DFT results

TiIn2Se3 [P21/m, monoclinic] by r²SCAN+rVV10 → average nearest-neighbor distance at the 6-coordinate Ti site 2.599 Å
Co6PdGe4 [P3m1] by hybrid DFT (HSE06) → calculated energy gap 0.00 eV
Ni3S2 (nickel subsulfide) [Cmcm, orthorhombic] by PBEsol+DMFT → maximum PM-phase persistent d-shell moment 0.210 μ_B, max. instantaneous d moment 1.048 μ_B, mass enhancement m*/m 1.658
AgP2BiSe6, sheet by DFT (PBEsol) → electron effective mass 0.17 m_0
Ru6Cu2IrCo6 [Cm], +0.8% uniaxial strain along [001] by DFT (r2SCAN) (remark: not the ground state) → longest Co–X distance (X = first-shell neighbor) 2.643 Å, average transverse strain -0.177 %
Na2BaGeSSe3 [Cm, monoclinic], under biaxial strain of -1% in the (001) plane by DFT (PBEsol) → cell volume per atom 25.4 Å^3/atom
HfMoSnS6 [Cm] by rev-vdW-DF2 → electronic DOS in a window of about ±0.2 eV centered on the Fermi energy 0.349 states/eV per atom
C8H18N2O4 [C2/m, monoclinic], at 6 GPa by PET-OMat-S+D3(BJ) (machine-learned potential) → lowest zone-centre optic mode frequency (negative when imaginary) -72.86 1/cm
CoRu4V5 [P4/mmm, tetragonal], under biaxial strain of -2.25% in the (001) plane by DFT (r2SCAN) → electronic DOS in a window of about ±0.2 eV centered on the Fermi energy 1.002 states/eV per atom, degree of spin polarisation around EF 63.43 %, max. atomic spin moment ms 1.544 μ_B, mean in-plane normal stress in the tension-positive convention -6.762 GPa
MgHg4S4Se [Imm2] by vdW-DF3-opt2 → cell volume per atom 26.0 Å^3/atom
ZrMo3V2N6 [P3m1] by vdW-DF2 → cell volume per atom 10.7 Å^3/atom
PdUAs2 [P4/nmm, tetragonal] by hybrid DFT (HSE06) (remark: doubtful) → cell volume per atom 19.3 Å^3/atom
Ag3PSe4 [P-43m, cubic], lattice fixed to that of Ag3PS4 by DFT (PBEsol) → electronic DOS in a window of about ±0.2 eV centered on the Fermi energy 0.147 states/eV per atom
Pb3In3Ir4 [P2/m, monoclinic] by hybrid DFT (HSE06) → electronic DOS in a window of about ±0.2 eV centered on the Fermi energy 0.316 states/eV per atom
Ag2LiCl3 [Cmcm, orthorhombic] by DFT (r2SCAN) → electron effective mass 0.35 m_0
A-lanthanum oxide, +2% uniaxial deformation along [11-20] by DFT (PBEsol) → average transverse strain -0.794 %
Sn2SiGe5C2 [Cm, monoclinic], biaxially strained by +2% in the (001) plane, cell otherwise fixed by DFT-LDA → calculated energy gap 0.00 eV
MnSeTe [P3m1, trigonal] by LDA (VWN) → electronic DOS in a window of about ±0.2 eV centered on the Fermi energy 0.630 states/eV per atom, average electron speed at the Fermi level 3.173 10⁵ m/s, degree of spin polarisation around EF -0.26 %, max. atomic spin moment ms 3.066 μ_B
Y2N3 [P-3m1] by PET-OMat-S (machine-learned potential) (remark: doubtful: it relaxed to a cell whose proportions differ from the given one's by over 8%) → lowest zone-centre optic mode frequency (negative when imaginary) 148.5 1/cm
Mn6Te5S [R3, rhombohedral] by hybrid DFT (HSE06) → a 7.067 Å, length of lattice vector c 19.79 Å, mass per unit volume 5.818 g/cm3, average distance from each atom to its closest neighbor 2.771 Å, minimum distance from Te to its nearest neighbors 2.837 Å, longest Te–X distance (X = first-shell neighbor) 3.042 Å
ordered In0.75Ga0.25S [P3m1, trigonal] by PBEsol+D3(BJ)+SOC → calculated energy gap 0.76 eV
C6H4Se4 [P21/c, monoclinic] by HSE06+D3 → mass per unit volume 2.889 g/cm3, average distance from each atom to its closest neighbor 1.346 Å, a 14.29 Å, b-axis length 4.238 Å, length of lattice vector c 18.47 Å, interaxial angle β in the conventional cell 126.3 deg
SnY2Te4 [P1, triclinic], chemically ordered, Cm by hybrid DFT (HSE06) → cell volume per atom 35.1 Å^3/atom
SrNaSbCl6 [P312, trigonal], lattice fixed to that of NaCaSbCl6 by BLYP (remark: doubtful) → directionally averaged hole effective mass (harmonic mean) 1.317 m_0
MoV2Se6 [P-6m2, hexagonal] by r²SCAN+rVV10 → E_form -0.81 eV/atom
ScAu6Zn [P4/mmm], on the lattice of TiAu6Zn by DFT (PBEsol) → electronic DOS in a window of about ±0.2 eV centered on the Fermi energy 0.542 states/eV per atom
Y5CoAg4 [P4/mmm] by PET-OMat-S (machine-learned potential) → cell volume per atom 23.1 Å^3/atom
SrAg2Si2 [I4/mmm], +2% biaxial strain in the (001) plane by PET-OMAD-S (machine-learned potential) → elastic strain energy 5.428 meV per atom, mean in-plane normal stress in the tension-positive convention 2.298 GPa
Pt4B [R-3m] by SCAN+rVV10 (remark: doubtful: it includes the strain energy of another functional's geometry) → E_form -0.18 eV/atom
Co2FeTi2 [Immm, orthorhombic], -1% uniaxial deformation along [001] by DFT (PBEsol) → net magnetic moment μ 0.25 μB/atom
FeTlF6 [R-3, rhombohedral] by DFT (r2SCAN) → max. atomic spin moment ms 4.266 μ_B
C10H8I2N2Pt [C2/c, monoclinic] by rev-vdW-DF2 (remark: doubtful) → directionally averaged hole effective mass (harmonic mean) 3.018 m_0